| compound | symmetry | functional | density of states at the Fermi energy [per eV per atom] |
|---|---|---|---|
| Al2CrTi3 | Cmmm | r2SCAN meta-GGA | 0.28 |
| AgIn4Sn | Fddd | r2SCAN meta-GGA | 0.43 |
| InIrO4 | P21/c | r2SCAN meta-GGA | 0.16 |
| Ga4Pd2RuY | R-3m | r2SCAN meta-GGA | 0.43 |
| CoGeNb2 | P21/m | r2SCAN meta-GGA | 0.65 |
| Ag5BaLa4 | P4/mmm | r2SCAN meta-GGA | 0.80 |
| Mo2Si6Ta | C222 | r2SCAN meta-GGA | 0.25 |
| Cu2Zn | Cmcm | r2SCAN meta-GGA | 0.25 |
| Ca3HfRh4 | P4/mmm | r2SCAN meta-GGA | 0.40 |
| Y5Fe2Bi | I4/mcm | r2SCAN meta-GGA | 0.42 |
| L10-ordered IrMn | - | r2SCAN meta-GGA | 0.47 |
| Al4CaSc | F-43m | r2SCAN meta-GGA | 0.54 |
| La8CoAu2 | C2/m | r2SCAN meta-GGA | 0.98 |
| YbS2Cl2 | P-1 | r²SCAN+rVV10 | 0.99 |
| GePr2Rh3 | R-3m | r2SCAN meta-GGA | 0.52 |
| Pd8Ge | I4/mmm | r2SCAN meta-GGA | 1.16 |